formula; space group; system; method; remark; result
tetragonal SnO; -; point defect Li(Sn); DD-RSH-CAM + a hydrogenic model with r2SCAN's band mass; "an unsure finite-size correction; the host's gap may be too wide; this method missed its lab check"; "ε(0/−1) − Ev 0.11 eV; Ec − ε(0/−1) 0.39 eV"
amorphous InGaZnO₄ (a-InGaZnO₄); -; "O atom (bonded to 2 Ga and 1 Zn; 2.41 Å from the defect) at interstitial H (charge -1; as H on metal; nearest metals Ga at 1.8 Å, In at 2.0 Å, Zn at 2.3 Å, Ga at 2.9 Å and In at 3.2 Å)"; LAK on r2SCAN geometries; "such values missed their lab check; a learned potential made the glass; usually not the lowest form at this charge; includes a lasting rearrangement of the glass"; ¹⁷O NMR quadrupolar coupling parameter C_Q 5.52 MHz
hydrogenated amorphous silicon carbide (a-SiC:H, 42 at.% H, Si₄₀C₄₄H₆₀ cell); -; reaction Si-C + H2O → Si-OH + H-C of one molecule with one Si-C bond, at one 1.9 Å bond chosen for a low-lying TS, where the attacked Si has 4 C neighbors and the leaving C has 4 Si, at 86°, 121° and 122° to the bond; r2SCAN on r2SCAN+rVV10 geometries; "the same calculation in r2SCAN+rVV10 missed its lab check on reaction energies; the glass is a bond-switching model"; ΔE_rxn (vs. free molecule + empty glass, negative = favourable) 0.92 eV
defect-free O site near the all-amorphous interface of Al₂O₃ on InGaZn₄O₇; -; 0.7 Å into the amorphous Al2O3 from interface 1, total charge +1, reaction: O-H → H on another O, sought towards the channel's middle; HSE06 + transition-state theory with a kT/h prefactor; "one path at one site in one model; not checked against measurements"; "zero-point-corrected log10 of the reverse reaction rate in s⁻¹ at 125 °C 10.2; zero-point-corrected log10 of the reverse reaction rate in s⁻¹ at 400 °C 11.5"
F⁻ + TeF₂⁺ ion-pair channel of gas-phase TeF₃ under electron impact; -; -; r2SCAN-D4//ωB97X-D3(BJ); not checked against measurements; minimum energy thermochemically required for the reaction at 0 K 9.32 eV
wurtzite Al0.75Sc0.25N with O on 6.25% of the anion sites and compensating vacancies on 2.08% of the cation sites; -; stress-free, one quasi-random Al35Sc12N45O3 cell; DFT (PBEsol); the same calculation in r2SCAN+rVV10 missed its lab check; "high-frequency dielectric constant perpendicular to the c axis 5.05; ε∞,∥ 5.26"
the reaction BC* → B* + C* on Ni-terminated δ-Ni2Si(100) (axes b < a < c); -; -; RPBE//rev-vdW-DF2; not checked against measurements; ΔE_rxn (species adsorbed separately) 0.56 eV
initially bare Ni(100), after adsorbing 1.0 H per nm²; -; reaction H(g) → H(surface), 0.96 nm² cell; RPBE//r2SCAN+rVV10; r2SCAN+rVV10 missed its lab check; mean differential reaction energy over the range from zero to this coverage -2.64 eV
Zr-doped zinc-blende GaN (18.8% of cation sites) with 6.25% compensating cation vacancies; -; relaxed lattice parameters and positions (zero stress), one Ga₃₆Zr₉N₄₈ SQS, no configurational averaging; DFT-LDA; not checked against measurements; ΔE relative to wurtzite 42.1 meV per formula unit
polar Pca2₁ phase of HfO₂ with 6.25 cat.% Ti; -; (001) thin film under -2% biaxial strain, one quasirandom Hf₃₀Ti₂O₆₄ supercell; r2SCAN+rVV10; -; "crystal volume per cation-sublattice site 31.93 Å³; average polar distortion amplitude per anion, measured from the fluorite positions 0.303 angstrom; average in-plane stress (positive = tensile, negative = compressive) -10.4 GPa"
dissociation of adsorbed CH₂F₂ into adsorbed CHF₂ and H on Rh(111); -; -; RPBE//rev-vdW-DF2; -; transition-state energy referenced to the vapour-phase reactant 1.04 eV
(Mg, Ti)-codoped w-AlN with Mg on 16.7% and Ti on 16.7% of cation sites; -; (0001) layer biaxially strained by -3%, one quasi-random Al₃₂Mg₈Ti₈N₄₈ structure, one polar domain; r2SCAN+rVV10; -; "clamped-ion piezoelectric stress constant e33 -0.73 C/m²; internal-strain contribution to the piezoelectric constant e33 1.82 C/m²; C33 (clamped-ion) 457 GPa"
Si(111), with one H on each top Si atom; -; etch step (*Si)3SiCl + H2O(g) → (*Si)2SiCl(OH) + *SiH (H2O breaking the Si-Si back bond), 1.15 nm² cell; HSE06-D3(BJ)//r2SCAN+rVV10 with a CCSD(T) cluster correction; not checked against measurements; "adsorption energy of the pre-reaction complex (negative if exothermic) -0.14 eV; energy of reaction (infinitely separated reactants to product) 0.15 eV"
gas-phase dissociative electron attachment e⁻ + GeMe3(Me-amd) → GeMe2(Me-amd)⁻ + CH3; -; Me-amd: N,N'-dimethylacetamidinato; ωB97M-V//ωB97X-D3(BJ); not checked against measurements; minimum energy thermochemically required for the reaction at 0 K 1.69 eV
the gas-phase ion-pair formation e⁻ + WBr3 → WBr2⁺ + Br⁻ + e⁻; -; -; ωB97M-V//ωB97X-D3(BJ); not checked against measurements; minimum energy thermochemically required for the reaction at 0 K 8.43 eV
reaction Cu(cyclo[CCH2CH2CHCHCH2CH2CH])(hfac)* → Cu(hfac)* + cyclo[CCH2CH2CHCHCH2CH2CH]* on Al-terminated θ-CuAl2(001); -; hfac: hexafluoroacetylacetonate; optB88-vdW//rev-vdW-DF2; "the same calculation in rev-vdW-DF2 missed its lab check; the surface itself rearranges; the saddle has no imaginary mode on a rigid slab"; ETS − EIS, with the adsorbed reactant as initial state 1.01 eV
monoclinic HfO₂; P2₁/c; point defect Hg(Hf), total magnetization (μB): 1 for q = +1, 0 for q = 0; DD-r2SCAN; "the host also self-traps holes; such barriers missed their lab check, and real ones can be far lower"; "classical hole capture barrier at charge 0 from the configuration coordinate diagram 0.17 eV; Marcus barrier for valence-band hole capture by the 0 charge state 0.03 eV"
gaseous 1,2,4,5-C6H2F4; -; name: 1,2,4,5-tetrafluorobenzene; binary-encounter-Bethe (BEB) theory on Hartree-Fock orbitals with an ωB97M-V threshold; not checked against measurements; "electron-impact total ionization cross section (TICS) at 10 eV 0.0594 Å²; electron-impact total ionization cross section (TICS) at 12 eV 0.473 Å²; electron-impact total ionization cross section (TICS) at 15 eV 1.16 Å²; electron-impact total ionization cross section (TICS) at 20 eV 2.65 Å²; electron-impact total ionization cross section (TICS) at 30 eV 6.48 Å²; electron-impact total ionization cross section (TICS) at 50 eV 10.8 Å²"
(Al, Ta) co-doped BaTiO₃ perovskite (1 Al and 1 Ta on Ti sites per 8 f.u.); -; lowest-energy configuration found, relaxed to zero stress, space group Cm; DD-PBE0 on r2SCAN+rVV10 geometries; not checked against measurements; calculated Eg 3.52 eV
GaN; -; point defect F(N), total magnetization (μB): 1 for q = +1, 0 for q = 0; DD-r2SCAN + one-dimensional multiphonon theory with HSE06 coupling; "one charge is never the lowest (negative U); near or past the s-wave limit, so it only shows fast capture; such values missed their lab check badly, and real capture can be far faster"; electron-capture cross section of the +1 charge state at 300 K, direct multiphonon process 5.4e-12 cm²
CH₃C(O)NC adsorbed on the Co(0001) surface; -; -; optB88-vdW//rev-vdW-DF2; the same calculation in rev-vdW-DF2 missed its lab check; formation energy relative to CH₄(g), NH₃(g), H₂O(g) and H₂(g) 3.37 eV
Cr–Mn pair (neutral atoms, isolated); -; lowest-energy state found, with respect to the isolated atoms; scalar-relativistic MP2; "not checked against measurements; less sure, as one determinant describes the pair poorly; far from CCSD(T), as second order isn't enough"; "interaction energy at a separation of 1.3 Å -8.122 eV; interaction energy at a separation of 1.4 Å 2.242 eV"
cassiterite (SnO₂); -; (F(O)–Zn(Sn)) defect complex, charge -1, atom: F with 2 Sn at 2.10 to 2.13 Å, 1 Zn at 2.37 Å and 1 O at 2.67 Å, part of the defect; PBEsol ΔSCF on r2SCAN geometries; such values missed their lab check, which had only other elements; F 1s core-level binding energy shift relative to substitutional F on the O site in charge state +1 -1.22 eV
gaseous SeH(OMe); -; name: hydrido(methoxo)selenium; ωB97M-V//ωB97X-D3(BJ); -; ΔE_relax (cation, neutral geometry → cation geometry) -0.55 eV
the reaction CH3CH2CHC* → CH3CHCHC* + H* on N/Ti-terminated TiN(100); -; -; harmonic transition-state theory on optB88-vdW//rev-vdW-DF2; the same calculation in rev-vdW-DF2 missed its lab check on barriers; "200 °C forward rate constant, log10(k/s⁻¹) 0.2; 300 °C forward rate constant, log10(k/s⁻¹) 2.3; 400 °C forward rate constant, log10(k/s⁻¹) 3.8; log10 of the backward rate constant in site⁻¹ s⁻¹ at 300 °C and unit coverages 8.4"
clean Ru(0001); -; "reaction RuCp2 → C10H9Ru* + H* (by C-H scission; RuCp2 = bis(cyclopentadienyl)ruthenium) at a full inhibitor layer of butanal (bound by butanal → C4H7O* + ½ H2; 3.8 per nm²), less one molecule per cell,, cell footprint 1.57 nm², gas pressure set to 10 Pa"; transition-state theory on r2SCAN+rVV10; "not checked against measurements; assumes that the H is carried off; the inhibitors move aside, over an unknown barrier; with estimated vibrations"; "log10 of the site-normalised net rate (s⁻¹) at 150 °C, parallel reactions not considered 4.2; log10 of the site-normalised net rate (s⁻¹) at 250 °C, parallel reactions not considered 4.2; log10 of the site-normalised net rate (s⁻¹) at 350 °C, parallel reactions not considered 4.1"
amorphous 1:3:6 indium-gallium-zinc oxide; -; "Zn atom (bonded to 4 O; to 5 O without the defect; 2.91 Å from the defect) at an O vacancy (charge 0; the missing O was bonded to 1 Ga and 3 Zn; nearest metals Zn at 1.4 Å, Zn at 1.6 Å, Zn at 2.0 Å, Ga at 2.5 Å and Zn at 2.9 Å)"; HSE06 on r2SCAN geometries; "such values missed their lab check; a learned potential made the glass"; ⁶⁷Zn quadrupole coupling constant (C_Q) 42.8 MHz
amorphous InZnO_x (In/Zn = 1/1); -; "O atom (bonded to 3 In and 1 Zn; 2.61 Å from the defect) at an O vacancy holding one H (charge +1; as H on metal; the missing O was bonded to 4 In; nearest metals In at 2.1 Å, In at 2.2 Å, In at 2.8 Å, Zn at 3.2 Å and In at 3.2 Å)"; HSE06 on r2SCAN geometries; "such values missed their lab check; a learned potential made the glass; includes a lasting rearrangement of the glass"; ¹⁷O NMR quadrupolar coupling parameter C_Q 3.46 MHz
O vacancy with 2 added F atoms near the amorphous Al₂O₃/amorphous InGaZnO₄ interface; -; a-Al₂O₃ side of interface 1, d = 2.0 Å; HISS; "one site in one model; shallow levels aren't counted"; q for E_VBM ≤ EF ≤ E_CBM in a-InGaZnO₄ 0.00 e
clean Mo(110); -; adsorbed product of the step Ti(NMe2)4 → Ti(NMe2)3* + NMe2*, surface coverage 0.89 nm⁻²; r2SCAN on r2SCAN+rVV10 geometries; the product may have lower forms; Φ_(surface+adsorbate) 2.99 eV
gas-phase dissociative ionization e⁻ + Si(NMe2)2(OiPr) → Si(NMe2)2 + OiPr⁺ (rearranged) + 2 e⁻; -; -; ωB97M-V//ωB97X-D3(BJ); not checked against measurements; minimum energy thermochemically required for the reaction at 0 K 8.41 eV
2H-MoS₂; P6₃/mmc; point defect Pdᵢ, Δμi = 0 for all elements, relative to the elemental phases; HSE06 hybrid DFT; "a lower state may be missing; a hybrid suits this metal reservoir poorly; not checked against measurements"; "formation energy with the Fermi level at midgap 1.02 eV; most stable charge state with the Fermi level at midgap 0.00 e; formation energy E_f of the defect with charge 0 for a Fermi level at the top of the valence band 1.02 eV"